InGaZnO4 (R3m) with Mn on 11.1% of the Ga sites (1.4×10²¹ cm⁻³), crystal with Ga and Zn in separate layers, periodic array of neutral dopants, at the undoped r2SCAN lattice, no spin-orbit coupling
functional: LAK on r2SCAN geometries
remark: not checked against measurements; the valence band edge is ill-defined
theoretical band centre of the majority-spin Mn d impurity band in the band gap above the VBM: 0.080 eV
theoretical bottom of the Mn d level in the majority-spin channel within the bandgap, relative to the valence band maximum: -0.06 eV
theoretical upper edge of the majority-spin manganese d level in the band gap above the valence-band maximum: 0.15 eV
electron filling of the spin-majority Mn d-derived gap level: 100 %
fraction on Mn of the majority-spin Mn d level in the gap: 46 %